Calculated properties

Task: estimate the r²SCAN+rVV10 result for thallium scandium indium bromide (TlScIn2Br6) (R-3).
Answer: energy above hull (E_hull) 39 meV atom⁻¹, cohesive energy 3.31 eV/atom, calculated density 4.67 g/cm^3 and formation energy with SOC -1.214 eV/atom

Task: estimate the r²SCAN result for Yb3Al5O12 garnet.
Answer: principal component of the electric field gradient at the oxygen site 2.08 ×10²¹ V/m², O quadrupolar asymmetry parameter η_Q 0.92, absolute value of the nuclear quadrupole coupling constant of oxygen 1.29 MHz and highest O NQR frequency 0.346 MHz

Q: What does HSE06 give for magnesium cobalt oxide (Mg3Co2O7) (Cmc2_1)?
A: The computed energy band gap is 1.60 eV.

Task: estimate the HSE06 result for Kurrol's salt (sodium metaphosphate) (P2_1/c).
Answer: computed energy band gap 7.28 eV